At the GGA-PBEsol level, wurtzite SiGe (space group P63mc) shows an energy relative to the Cm structure of 10.37 meV/atom.